Computed values

Ti9Se2 (010) (Pbam) grown on GeTe (100) (Fm-3m)
functional: r2SCAN+rVV10
remark: this method failed a lab check: work of separation
work of separation: 1.56 J/m²

TaSb2 (20-1) (C2/m) grown on Gd2O3 (110) (Ia-3)
functional: r2SCAN+rVV10
remark: this method failed a lab check: work of separation
work of separation: 0.75 J/m²

PtCoO2 (11-20) (R-3m) grown on TiW (100) (Fd-3m) [bcc (100)]
functional: r2SCAN+rVV10
work of separation: 4.15 J/m²
shortest distance across: 1.98 Å
contact potential: 1.10 eV

W (110) bonded to Ta2O5 (111)
functional: r2SCAN+rVV10
remark: this method failed a lab check: a work of adhesion's change between two substrates
work of separation: 1.81 J/m²
work of adhesion (at most twice the metal's surface energy): 1.81 J/m²
contact angle: 122 degrees